Simulation summary

IrCr$_5$ [P4/mmm] was studied in r2SCAN meta-GGA (remark: doubtful), where its formation energy equals 0.01 eV per atom. Al$_4$RuNi$_2$ [R3m] was studied in r2SCAN+rVV10 (remark: doubtful: it includes the strain energy of another functional's geometry), where its formation energy equals -0.19 eV per atom. Within r2SCAN meta-GGA, Zn$_2$Hg$_2$SeTe$_3$ [P3m1] is found to have a formation energy of -0.37 eV per atom. Within r2SCAN+D3(BJ), NiZrSb [Cmcm] is found to have a formation energy of -0.47 eV per atom. Co$_3$Fe$_3$Mn [Fmm2] was studied in r2SCAN+rVV10 (remark: doubtful: it includes the strain energy of another functional's geometry), where its formation energy equals -0.07 eV per atom. Experiment gives AlCu3 (phase not stated) a formation enthalpy of -16.8 kcal/mol (298 K). Within DFT (PBEsol), L12 AlCu$_3$ is found to have a formation energy of -0.19 eV per atom. AlHf$_4$C$_2$Se [P$\bar{6}$m2] was studied in rSCAN (remark: doubtful: it includes the strain energy of another functional's geometry), where its formation energy equals -1.07 eV per atom. CdHg3Zn4Te8 [P3m1] was studied in r2SCAN meta-GGA, where its formation energy equals -0.40 eV per atom. Within DFT-LDA, Hg$_4$Mg$_2$Se$_4$TeS [Cm] (remark: doubtful: it includes the strain energy of another functional's geometry) is found to have a formation energy of -0.55 eV per atom. Al$_5$ZrC$_4$ [P3m1] was studied in DFT (PBEsol), where its formation energy equals 0.09 eV per atom. Within HSE06 hybrid DFT, Lu$_2$MgO$_4$ [Cmce] is found to have a formation energy of -3.28 eV per atom. Within r2SCAN meta-GGA, Ge$_4$Si$_7$C [P3m1] is found to have a formation energy of 0.22 eV per atom. In$_2$STe$_2$ [Imm2] was studied in mBEEF, where its formation energy equals -0.47 eV per atom. ZnCdTe$_2$ [P3m1] was studied in r2SCAN meta-GGA, where its formation energy equals -0.54 eV per atom. CdAg$_2$SiSe$_3$Te [Cm] was studied in r2SCAN-L (remark: doubtful: it includes the strain energy of another functional's geometry), where its formation energy equals -0.34 eV per atom. HSbS2 [C2/m] was studied in SCAN (remark: doubtful: it includes the strain energy of another functional's geometry), where its formation energy equals -0.23 eV per atom. NbMn2S6 [C2/m] was studied in r2SCAN+rVV10, where its formation energy equals -0.99 eV per atom. MoHf$_3$C$_4$ [I4/mmm] was studied in PET-OMAD-S (machine-learned potential), where its formation energy equals -0.75 eV per atom. Within r2SCAN meta-GGA, AgAuEr [I4mm] is found to have a formation energy of -0.78 eV per atom. IrMoTaV [F$\bar{4}$3m] was studied in SCAN (remark: doubtful: it includes the strain energy of another functional's geometry), where its formation energy equals -0.46 eV per atom. Sn$_3$Rh$_4$HfLa$_2$ [P$\bar{4}$m2] was studied in PET-MAD-S 1.6 (machine-learned potential), where its formation energy equals -0.84 eV per atom. SbSeCl [Cm] was studied in PET-OMAD-S+D3(BJ) (machine-learned potential), where its formation energy equals -0.54 eV per atom. Within r2SCAN meta-GGA, AlAuCu$_2$ [P4/mmm] is found to have a formation energy of -0.20 eV per atom. V$_2$CdO$_4$ [Cmcm] was studied in r2SCAN meta-GGA (remark: not the ground state; doubtful: it relaxed to a cell whose proportions differ from the given one's by over 8%), where its formation energy equals -2.19 eV per atom.